Q: What does HSE give for AgCuCd2Ti8 in No. 25 (remark: doubtful: it includes the strain energy of another functional's geometry)?
A: The Ti4CdAg–Ti4CdCu mixing energy (Pmmn endmembers as reference) is 2.612 meV atom⁻¹.